DFT results

amorphous InGaZnO4, O atom (bonded to 1 In, 1 Ga and 1 Zn at 1.84 to 2.10 Å), non-defective cell, melt-quench realization 6 | HSE06 on r²SCAN geometries (remark: such values missed their lab check; a learned potential made the glass; the sign means little, as η is near 1) | ¹⁷O quadrupolar coupling constant C_Q: -5.67 MHz